Simulation summary

Formula	Case	Functional	Remark	CTL (+2/+1) relative to the o-HfO2 VBM [eV]
an O vacancy near the interface of orthorhombic HfO2(100) on amorphous SiO2	0.7 Å into the orthorhombic HfO2 from interface 1	HSE	one site in one model; a metastable level; the defect moves or rebonds away from this site; this method missed its lab check	5.62